orthorhombic Cu₃PSe₃S (No. 31) was studied in DFT (r2SCAN), where its modulus of rigidity equals 34 GPa and its Young's modulus equals 88 GPa.

tetragonal HoZnPO (No. 129) was studied in DFT (r2SCAN), where its modulus of rigidity equals 42 GPa and its Young's modulus equals 108 GPa.

Within DFT (r2SCAN), orthorhombic Sc₅Os₄Ga (No. 65) is found to have a modulus of rigidity of 71 GPa and a Young's modulus of 186 GPa.

Within r²SCAN+rVV10, π-germanium monosulfide (No. 198) is found to have a modulus of rigidity of 19 GPa and a Young's modulus of 47 GPa.